Calculated properties

Q: What does PBEsol give for the (11-20) surface of HfZr in P-6m2 (7.9 Å film)?
A: The vacuum work function is 3.18 eV.